Relaxed structures from a DFT study of interstitial Cu at the perfect screw dislocation in InP (F-43m)

They can include metastable forms and reference structures, such as a clean host or a free molecule. Learned potentials proposed many of the starting structures, and made any amorphous part.

The defect in the dipole's cell (CuIn288P288, charge +1), relaxed in r2SCAN:
577
Lattice="22.1075 -20.4519 2.0873 21.4886 20.4519 -2.0897 0 0 16.707" pbc="T T T"
In 31.317 10.658 -0.997
P 14.391 9.74 -0.842
P 28.892 9.863 -0.774
In 14.387 7.179 -0.723
In 16.802 10.592 -0.663
P 16.805 13.15 -0.652
P 26.486 6.435 -0.574
P 21.655 9.796 -0.575
In 24.059 10.678 -0.604
In 26.467 14.115 -0.634
P 19.255 6.36 -0.549
In 21.655 7.242 -0.515
P 24.061 13.234 -0.544
In 19.212 14.018 -0.533
In 19.278 3.811 -0.377
In 26.492 3.884 -0.393
P 19.195 16.573 -0.382
In 21.593 17.461 -0.339
In 17.103 0.397 -0.04
In 24.144 0.449 -0.021
In 42.371 0.413 0.008
P 21.493 20.007 -0.036
In 35.151 0.406 0.069
In 6.029 0.501 0.112
In 31.25 0.646 0.338
P 26.758 -3.802 0.419
In 14.703 -3.078 0.421
P 5.916 3.038 0.424
In 29.164 -2.914 0.52
In 37.418 3.778 0.504
P 12.352 -4.047 0.747
P 35.004 2.918 0.741
In 8.325 3.848 0.684
P 31.638 -7.206 0.85
In 12.288 -6.563 0.832
P 8.328 6.415 0.785
In 32.529 7.304 1.002
P 10.751 9.776 1.006
In 10.745 7.209 1.127
P 32.544 9.849 1.075
P 9.839 -7.238 1.199
In 34.038 -6.349 1.178
P 34.007 -3.751 1.231
In 13.176 10.583 1.217
P 30.097 6.547 1.308
In 27.686 10.723 1.342
P 13.228 2.886 1.379
In 30.096 4.023 1.41
P 15.614 6.332 1.398
P 18.027 9.743 1.432
P 27.698 13.281 1.424
In 15.593 13.985 1.43
P 11.157 -0.615 1.527
In 18.024 7.189 1.516
In 25.271 7.291 1.514
P 25.278 9.846 1.477
In 20.43 10.624 1.509
P 20.431 13.179 1.548
P 4.957 -3.781 1.64
In 36.453 -3.051 1.575
In 7.353 -2.872 1.567
In 15.623 3.775 1.576
P 22.871 6.404 1.584
In 22.834 14.061 1.559
P 20.49 2.958 1.746
P 27.734 3.03 1.684
In 22.883 3.851 1.748
P 22.812 16.613 1.724
In 13.464 0.379 2.008
P 18.197 -0.472 2.123
P 36.381 -0.509 2.063
P 25.35 -0.415 2.098
In 20.583 0.416 2.079
In 38.787 0.4 2.095
In 2.384 0.456 2.08
In 27.721 0.467 2.052
P 7.251 -0.353 2.172
P 20.802 -17.492 2.414
In 23.205 -16.603 2.42
P 23.105 -3.84 2.398
In 18.285 -3.021 2.394
P 15.888 -3.895 2.536
In 25.503 -2.956 2.455
P 38.673 2.93 2.534
In 4.715 3.875 2.529
P 23.178 -14.048 2.572
In 18.339 -13.254 2.625
In 25.586 -13.179 2.65
In 20.74 -9.826 2.624
P 20.731 -7.268 2.567
In 23.137 -6.395 2.572
P 15.925 -14.116 2.742
P 18.331 -10.696 2.682
P 25.589 -10.617 2.676
P 28.006 -7.18 2.72
In 15.899 -6.448 2.677
P 30.462 -3.747 2.703
In 11.044 -3.018 2.707
In 27.997 -9.743 2.814
P 9.551 3.123 2.844
In 13.492 -9.845 2.908
P 13.494 -7.294 2.937
In 30.427 -6.33 2.896
In 33.788 3.834 2.921
P 33.782 6.391 3.01
In 9.495 0.588 3.095
P 35.292 -7.31 3.239
In 31.269 0.655 3.207
In 31.323 10.707 3.199
In 8.63 -6.32 3.333
P 11.981 6.339 3.265
P 14.39 9.737 3.345
In 32.861 -3.024 3.423
In 11.986 3.769 3.393
In 28.874 7.354 3.419
P 28.896 9.899 3.419
P 8.669 -3.749 3.525
P 31.348 3.188 3.465
In 14.394 7.178 3.459
In 16.809 10.567 3.506
P 16.824 13.118 3.506
In 26.461 14.106 3.543
P 37.704 -3.91 3.635
P 19.238 6.351 3.629
P 26.485 6.453 3.603
P 21.645 9.792 3.602
In 24.05 10.674 3.573
P 24.053 13.229 3.633
In 19.22 14.014 3.641
P 16.845 2.916 3.719
In 26.495 3.9 3.737
In 21.64 7.237 3.659
In 40.102 -3.029 3.808
In 3.721 -2.949 3.772
In 19.25 3.796 3.801
P 19.212 16.569 3.788
In 21.605 17.464 3.838
P 24.106 3.007 3.853
P 40.034 -0.482 4.123
In 16.891 0.381 4.145
P 21.52 20.009 4.145
P 3.552 -0.415 4.151
P 21.808 -0.447 4.177
P 29.052 -0.334 4.158
In 42.419 0.416 4.171
In 5.92 0.458 4.243
In 24.176 0.463 4.159
P 14.456 -0.489 4.258
In 35.334 0.397 4.258
P 24.421 -17.452 4.491
In 19.592 -16.643 4.534
P 19.502 -3.876 4.491
In 21.897 -2.994 4.468
P 26.751 -3.784 4.586
In 14.639 -3.033 4.598
P 33.013 -0.618 4.615
P 5.939 3.018 4.602
P 19.56 -14.087 4.696
P 26.798 -14.022 4.744
In 21.968 -13.211 4.671
P 21.959 -10.653 4.714
P 24.363 -7.221 4.68
In 19.525 -6.429 4.653
In 29.149 -2.881 4.668
In 37.464 3.788 4.682
In 17.128 -9.854 4.786
In 24.368 -9.782 4.751
P 17.121 -7.3 4.75
In 26.772 -6.348 4.775
In 14.721 -13.263 4.868
In 29.207 -13.175 4.928
P 29.207 -10.618 4.918
P 12.199 -3.772 4.899
P 35.062 2.898 4.887
In 8.322 3.959 4.906
P 14.72 -10.714 4.952
P 31.64 -7.256 5.019
In 12.236 -6.363 5.005
P 8.31 6.491 4.976
In 31.63 -9.819 5.143
In 32.548 7.247 5.141
P 10.749 9.775 5.186
P 32.547 9.805 5.235
In 34.095 -6.582 5.344
In 10.75 7.214 5.302
P 9.833 -7.187 5.391
P 34.167 -4.056 5.373
In 13.18 10.55 5.427
In 30.078 3.976 5.543
P 30.108 6.51 5.478
In 27.669 10.722 5.53
P 13.209 2.823 5.594
P 15.603 6.309 5.585
P 18.019 9.739 5.619
P 27.675 13.272 5.612
In 15.618 13.909 5.595
In 36.522 -3.093 5.748
In 7.372 -2.917 5.723
In 18.013 7.181 5.699
In 25.258 7.29 5.689
P 25.266 9.843 5.656
In 20.425 10.623 5.689
P 20.43 13.18 5.73
In 22.835 14.066 5.739
P 4.959 -3.794 5.816
P 27.709 3.06 5.849
In 15.607 3.745 5.77
P 22.86 6.406 5.759
P 20.483 2.959 5.915
In 22.873 3.855 5.913
P 22.819 16.621 5.906
In 9.466 0.551 6.046
P 36.567 -0.561 6.227
P 18.193 -0.484 6.216
In 20.572 0.414 6.211
In 27.75 0.519 6.164
P 7.126 -0.412 6.302
P 25.392 -0.408 6.276
In 38.907 0.38 6.273
In 2.411 0.458 6.289
In 13.353 0.342 6.444
P 20.809 -17.493 6.595
In 23.208 -16.608 6.598
P 23.117 -3.832 6.586
In 18.27 -3.028 6.553
In 25.518 -2.955 6.637
P 15.875 -3.911 6.669
P 38.687 2.906 6.717
In 4.713 3.874 6.683
P 23.181 -14.053 6.751
In 18.347 -13.246 6.805
In 25.588 -13.181 6.83
In 20.745 -9.82 6.806
P 20.736 -7.262 6.752
In 15.895 -6.464 6.837
In 23.143 -6.39 6.754
P 30.405 -3.821 6.836
P 15.936 -14.11 6.929
P 18.336 -10.69 6.868
P 25.58 -10.624 6.852
P 27.985 -7.215 6.889
P 33.02 -0.677 6.853
In 13.485 -9.855 7.045
In 27.992 -9.776 6.985
P 13.48 -7.301 7.035
P 9.54 2.985 6.975
In 30.404 -6.39 7.056
In 11.046 -3.127 7.142
In 33.825 3.788 7.062
P 33.77 6.348 7.176
In 32.852 -3.218 7.35
P 11.965 6.336 7.442
In 31.317 10.653 7.366
P 35.304 -7.357 7.476
In 8.604 -6.338 7.533
In 11.937 3.771 7.548
P 14.394 9.716 7.545
P 11.152 -0.612 7.622
P 31.346 3.127 7.601
In 14.388 7.16 7.646
In 28.871 7.324 7.584
P 28.888 9.867 7.591
P 8.616 -3.783 7.744
In 31.07 0.655 7.683
In 16.808 10.566 7.702
P 16.815 13.118 7.716
In 26.459 14.118 7.73
P 37.764 -4.007 7.776
P 19.246 6.366 7.811
P 26.474 6.449 7.777
In 21.648 7.246 7.841
P 21.646 9.8 7.784
In 24.051 10.681 7.755
P 24.052 13.237 7.817
In 19.215 14.007 7.827
In 3.73 -2.934 7.949
P 16.878 2.927 7.904
In 26.461 3.902 7.915
In 40.125 -3.049 7.986
P 24.081 2.999 8.022
In 19.271 3.816 7.979
P 19.204 16.561 7.986
In 21.598 17.458 8.022
In 35.174 0.317 8.25
P 40.098 -0.506 8.31
P 3.637 -0.397 8.345
P 21.762 -0.445 8.343
In 17.098 0.4 8.317
In 24.144 0.455 8.317
P 21.515 20.002 8.332
P 14.769 -0.539 8.409
P 28.94 -0.427 8.363
In 42.45 0.417 8.352
In 6.035 0.501 8.467
In 21.878 -2.993 8.641
P 24.418 -17.449 8.675
In 19.596 -16.646 8.72
P 19.478 -3.873 8.664
In 21.967 -13.216 8.848
In 19.508 -6.429 8.831
P 26.759 -3.801 8.765
In 14.701 -3.079 8.777
P 5.918 3.038 8.78
P 19.56 -14.093 8.875
P 26.8 -14.021 8.925
P 21.959 -10.659 8.893
In 24.368 -9.788 8.932
P 17.1 -7.298 8.93
P 24.363 -7.229 8.859
In 29.187 -2.985 8.877
In 37.41 3.719 8.85
In 14.706 -13.262 9.047
In 17.108 -9.857 8.966
In 26.772 -6.366 8.952
In 8.326 3.849 9.04
In 29.203 -13.157 9.139
P 14.689 -10.7 9.128
P 29.206 -10.604 9.107
P 12.35 -4.048 9.104
P 34.992 2.798 9.065
P 8.327 6.416 9.142
P 31.632 -7.247 9.193
In 12.287 -6.565 9.191
In 31.635 -9.812 9.323
In 32.551 7.215 9.321
P 10.747 9.777 9.367
P 32.545 9.777 9.412
In 34.058 -6.467 9.504
P 34.081 -3.914 9.5
In 10.745 7.211 9.485
P 9.838 -7.243 9.559
P 30.108 6.471 9.637
In 13.169 10.591 9.593
P 13.228 2.887 9.737
In 30.045 3.94 9.728
In 27.682 10.716 9.706
In 36.538 -3.171 9.818
P 15.612 6.333 9.771
P 18.022 9.746 9.81
P 25.273 9.845 9.833
P 27.695 13.274 9.783
In 15.596 13.963 9.792
In 7.347 -2.869 9.929
P 11.153 -0.614 9.884
In 15.623 3.775 9.94
P 22.865 6.403 9.938
In 18.022 7.191 9.883
In 25.263 7.291 9.873
In 20.426 10.625 9.873
P 20.423 13.18 9.918
In 22.826 14.061 9.922
P 4.95 -3.777 10.004
P 27.676 3.039 10.013
P 20.486 2.955 10.099
In 22.876 3.85 10.101
P 22.801 16.613 10.094
P 36.495 -0.686 10.183
P 25.341 -0.433 10.435
In 38.816 0.332 10.375
In 13.461 0.38 10.365
In 20.582 0.413 10.43
In 2.4 0.456 10.443
In 27.677 0.511 10.381
P 18.195 -0.478 10.475
P 7.247 -0.35 10.534
In 18.281 -3.027 10.749
P 20.805 -17.495 10.786
In 23.205 -16.601 10.784
P 23.106 -3.847 10.752
In 25.509 -2.978 10.811
P 23.177 -14.048 10.933
P 20.725 -7.279 10.922
In 23.131 -6.404 10.928
P 15.884 -3.905 10.89
P 38.621 2.861 10.903
In 4.719 3.88 10.885
In 18.321 -13.278 10.98
In 25.586 -13.18 11.007
P 18.32 -10.717 11.038
P 25.586 -10.62 11.032
In 20.73 -9.838 10.979
In 15.892 -6.461 11.033
P 30.464 -3.774 11.04
P 15.907 -14.164 11.096
P 28.003 -7.187 11.072
In 11.04 -3.018 11.062
In 27.995 -9.748 11.167
In 30.43 -6.351 11.237
P 33.145 -0.397 11.2
P 9.553 3.127 11.199
In 13.483 -9.872 11.264
P 13.488 -7.317 11.292
In 33.733 3.712 11.263
P 33.753 6.294 11.355
In 32.881 -2.922 11.52
In 9.492 0.592 11.452
In 31.326 10.673 11.532
P 35.283 -7.303 11.624
P 11.982 6.348 11.624
In 8.626 -6.323 11.688
In 11.988 3.776 11.75
P 14.382 9.762 11.722
P 31.264 3.084 11.793
In 14.39 7.198 11.825
In 28.895 7.295 11.768
P 28.904 9.85 11.763
P 8.667 -3.752 11.881
In 31.012 0.58 11.921
In 16.802 10.591 11.882
In 24.05 10.67 11.932
P 16.801 13.146 11.901
In 26.459 14.105 11.898
P 37.693 -3.941 11.984
P 19.241 6.347 11.989
P 26.487 6.443 11.954
In 21.643 7.233 12.019
P 21.646 9.788 11.96
P 24.053 13.225 11.99
In 19.206 14.021 12.008
In 3.711 -2.947 12.136
P 16.85 2.911 12.076
In 26.478 3.897 12.114
In 40.083 -3.045 12.166
P 24.098 2.993 12.202
In 19.255 3.792 12.16
P 19.179 16.576 12.165
In 21.579 17.464 12.204
Cu 36.237 -0.496 12.342
P 21.808 -0.458 12.523
P 40.021 -0.493 12.468
P 3.547 -0.414 12.523
P 28.847 -0.442 12.53
In 16.893 0.376 12.499
In 24.178 0.449 12.517
In 42.406 0.405 12.526
P 21.483 20.009 12.52
P 14.457 -0.494 12.611
In 5.917 0.461 12.607
P 24.427 -17.451 12.849
P 19.497 -3.889 12.844
In 21.893 -3.005 12.823
In 19.541 -16.673 12.899
P 26.74 -3.813 12.947
In 21.946 -13.228 13.027
P 24.352 -7.237 13.035
In 19.514 -6.444 13.008
In 14.636 -3.039 12.951
In 29.161 -2.981 13.046
P 5.946 3.023 12.957
P 19.535 -14.114 13.054
P 26.803 -14.017 13.1
P 21.945 -10.669 13.07
In 17.108 -9.881 13.141
In 24.357 -9.796 13.107
P 17.111 -7.323 13.104
In 26.762 -6.372 13.132
In 37.35 3.676 13.059
In 14.689 -13.32 13.222
In 29.212 -13.163 13.283
P 14.701 -10.762 13.306
P 29.214 -10.604 13.272
P 12.196 -3.782 13.251
In 8.327 3.97 13.26
P 8.318 6.504 13.33
P 31.637 -7.224 13.375
In 12.232 -6.375 13.355
In 34.107 0.509 13.432
P 34.843 2.971 13.416
In 31.635 -9.79 13.498
In 32.538 7.223 13.487
P 10.752 9.806 13.541
P 34.069 -3.867 13.647
P 32.54 9.785 13.577
P 9.832 -7.214 13.733
In 34.059 -6.425 13.67
In 10.756 7.24 13.656
P 30.115 6.436 13.832
In 13.162 10.646 13.775
P 13.211 2.824 13.947
P 15.607 6.311 13.936
In 27.679 10.706 13.868
In 30.074 3.887 13.98
In 25.268 7.278 14.05
P 18.022 9.743 13.977
P 25.274 9.832 14.006
In 20.428 10.624 14.045
P 27.681 13.259 13.955
In 15.579 14.006 13.97
In 36.471 -3.066 14.062
In 7.37 -2.917 14.077
In 15.61 3.746 14.124
P 22.869 6.396 14.112
In 18.016 7.185 14.055
P 20.431 13.181 14.085
In 22.835 14.066 14.093
P 4.959 -3.796 14.172
P 27.685 3.033 14.211
P 20.494 2.952 14.27
In 22.886 3.845 14.278
P 22.816 16.621 14.257
In 9.467 0.555 14.402
P 36.45 -0.51 14.54
P 18.198 -0.49 14.567
P 25.369 -0.418 14.638
In 20.579 0.406 14.564
In 38.842 0.388 14.585
In 27.735 0.509 14.618
P 7.128 -0.412 14.659
In 2.383 0.456 14.654
In 13.355 0.342 14.796
P 20.796 -17.502 14.947
In 23.198 -16.611 14.948
P 23.111 -3.845 14.94
In 18.269 -3.034 14.904
P 15.874 -3.917 15.02
In 25.513 -2.961 14.999
In 4.713 3.878 15.034
P 23.179 -14.055 15.103
P 20.725 -7.28 15.106
In 23.132 -6.403 15.109
P 38.661 2.906 15.077
In 18.297 -13.29 15.158
In 25.588 -13.177 15.183
P 18.313 -10.724 15.222
P 25.587 -10.618 15.206
In 20.724 -9.841 15.159
P 28.005 -7.193 15.247
In 15.89 -6.471 15.188
P 30.447 -3.76 15.222
P 15.882 -14.19 15.288
In 28.002 -9.758 15.34
P 9.542 2.99 15.327
In 13.477 -9.869 15.394
P 13.476 -7.313 15.384
In 30.423 -6.335 15.418
In 11.047 -3.128 15.491
P 33.048 -0.416 15.62
In 33.674 3.924 15.554
P 33.742 6.457 15.581
In 32.881 -2.977 15.698
P 35.257 -7.234 15.821
P 11.968 6.344 15.79
In 8.608 -6.347 15.875
In 11.94 3.777 15.898
In 28.882 7.317 15.927
P 11.154 -0.613 15.972
P 8.619 -3.791 16.09
P 31.298 3.058 16.053
P 37.663 -3.887 16.182
In 3.727 -2.933 16.3
P 16.884 2.923 16.254
In 40.071 -3.029 16.352
P 24.099 2.996 16.386
P 39.981 -0.483 16.683
P 3.631 -0.397 16.697
P 21.76 -0.446 16.702
P 28.945 -0.393 16.706
P 14.773 -0.539 16.759
P 24.417 -17.448 17.022
P 19.478 -3.873 17.016
In 21.877 -2.993 16.994
In 19.575 -16.646 17.061
P 19.55 -14.094 17.222
In 21.959 -13.218 17.195
P 21.956 -10.661 17.243
P 24.364 -7.23 17.212
In 19.508 -6.428 17.183
P 26.805 -14.016 17.276
In 17.108 -9.852 17.317
In 24.366 -9.789 17.283
P 17.1 -7.294 17.282
In 26.773 -6.36 17.306
In 14.696 -13.251 17.401
In 29.208 -13.144 17.492
P 14.69 -10.689 17.479
P 29.216 -10.588 17.462
In 31.642 -9.78 17.681
